Computed values

Task: estimate the HSE result for Re_W–H_ad defect pair in a free-standing trigonal-prismatic (2H) WSe2 monolayer (remark: the same atoms are lower as another defect; a hybrid suits the metal reservoir poorly; a lower bound, as the guest's own compounds aren't counted; not checked against measurements).
Answer: E_f(q = 0) (W-rich, Re from hcp Re, H from H2 gas) 2.51 eV and E_f(q = 0) (Se-rich, Re from hcp Re, H from H2 gas) 0.56 eV

Q: What does rev-vdW-DF2 give for N on S's site beside a vacancy of S in the same plane in free-standing monolayer 2H-MoS2 (remark: a lower bound, as the guest's own compounds aren't counted; not checked against measurements)?
A: The formation energy of the neutral defect under Mo-rich conditions, with μ_N referenced to N2 gas is 1.89 eV and the formation energy of the neutral defect under S-rich conditions, with μ_N referenced to N2 gas is 4.57 eV.

Task: estimate the r²SCAN+rVV10 result for an adatom of Na on free-standing monolayer 2H-WS2 (remark: depends on the cell's size; not checked against measurements).
Answer: E^f[D^0] with bcc Na as the Na reservoir -0.04 eV

Task: estimate the HSE result for Pt-for-N substitution in a suspended h-BN monolayer (remark: depends on the cell's size; a hybrid suits the metal reservoir poorly; a lower bound, as the guest's own compounds aren't counted; not checked against measurements).
Answer: E_f (q = 0, B-rich, μ_Pt = μ(fcc Pt)) 3.56 eV and E_f (q = 0, N-rich, μ_Pt = μ(fcc Pt)) 6.23 eV

Task: estimate the rev-vdW-DF2 result for coplanar N_Se–V_Se defect pair in 2D 2H-MoSe2 (free-standing monolayer) (remark: not checked against measurements).
Answer: formation energy for charge state q = 0, with μ_Se from solid Se and the other species referenced to N2 gas 3.91 eV

Task: estimate the HSE result for an adatom of F on free-standing monolayer 1T-PtSe2 (remark: a hybrid suits the metal reservoir poorly; not checked against measurements).
Answer: neutral defect formation energy referenced to F2 gas -1.01 eV

Q: What does rev-vdW-DF2 give for Se_S in free-standing monolayer GaS (remark: a lower bound, as the guest's own compounds aren't counted; not checked against measurements)?
A: The neutral-state formation energy at Ga-rich chemical potentials, with solid selenium as the Se source is -1.03 eV and the neutral-state formation energy at S-rich chemical potentials, with solid selenium as the Se source is 0.25 eV.

Q: What does HSE give for free-standing 2H-MoTe2 monolayer with Br at the Te site (remark: a lower bound, as the guest's own compounds aren't counted; not checked against measurements)?
A: The neutral-state formation energy at Mo-rich chemical potentials, with solid bromine as the Br source is 0.19 eV and the neutral-state formation energy at Te-rich chemical potentials, with solid bromine as the Br source is 0.69 eV.